DFT results

Within PBE, a 2D sheet of Pb3GeSSe2Te (-0.75% uniaxial strain along a shortest lattice vector) (remark: doubtful) is found to have an ionization energy of 4.6 eV.